PET-OMat-S (machine-learned potential) gives Na substituting for Co in fct CoPt (1 in 16) a substitution energy of 0.9 eV.
HSE06 gives Cu_Pd in CaPd4Sn2 in I4/mcm (1 out of 16) (remark: doubtful) a substitution energy of 0.8 eV.